First-principles data

| Compound | Symmetry | System | Theory | Result |
|---|---|---|---|---|
| PbIn2ZrO6 | No. 155 | - | r2SCAN | a 5.794 Å; lattice constant c 14.02 Å; mass density 7.630 g/cc; average nearest-neighbor distance 2.090 Å; minimum first-shell distance around Pb 2.377 Å; d_max from Pb to its first coordination shell 2.377 Å |
| Ca3SnTi2O9 | Cmmm | on the lattice of Pb3SnTi2O9 | PBE+U | theoretical minimum vertical band gap 3.134 eV |
| Ca2TiSnO6 | P4/mmm | on the lattice of Pb2TiSnO6 | MACE-MPA-0 (machine-learned potential) | softest optical mode frequency at q = 0 (negative if unstable) -195.7 cm⁻¹ |
| WMoSSe3 | No. 8 | - | GFN1-xTB (tight binding) | m_h* (harmonic average over directions) 0.936 m_e; VRH shear modulus G 34.42 GPa; VRH-averaged elastic modulus E 84.66 GPa; isotropic Poisson ratio (VRH) 0.230 |